{"formula": "Pt2CoNi2Al5", "sg": "C2/m", "case": "+1.6% uniaxial strain along [010], other dimensions held", "xc": "DFT (PBEsol)", "mean distance to the closest neighbouring atom [Å]": 2.485, "smallest first-neighbour distance of aluminum [Å]": 2.449, "longest Al–X distance (X = first-shell neighbor) [Å]": 3.118}
{"formula": "BaCaZr₂O₆", "sg": "Amm2, no. 38", "case": "on the lattice of BaSrZr2O6", "xc": "DFT-LDA", "mean distance to the closest neighbouring atom [Å]": 2.139, "mean Ca-site bond distance (CN = 11) [Å]": 2.859}
{"formula": "Ca₃AsSb", "sg": "Pm-3m, no. 221", "case": "on the lattice of Ca3AsBi", "xc": "DFT (PBEsol)", "mean distance to the closest neighbouring atom [Å]": 2.950, "mean Sb-site bond distance (CN = 12) [Å]": 3.853}
{"formula": "Ti4CN3", "sg": "C2/m", "case": "+1.6% uniaxial strain along [100], other dimensions held", "xc": "DFT (PBEsol)", "mean distance to the closest neighbouring atom [Å]": 2.114, "smallest first-neighbour distance of titanium [Å]": 2.106, "longest Ti–X distance (X = first-shell neighbor) [Å]": 2.145}